Calculations on the neutral point defect Ti_Al in AlTi3N4 (P-43m, #215) (supercell size: 32 atoms, reference: pure elements) with GGA-PBEsol yield an E_f of -1.58 eV.
Calculations on a neutral Si interstitial in Ge5Si (Imm2) (under -0.75% of biaxial strain in the (001) plane, 54-atom cell, Ge-rich) with WC (remark: doubtful: it includes the strain energy of another functional's geometry) yield an E_f of 3.36 eV.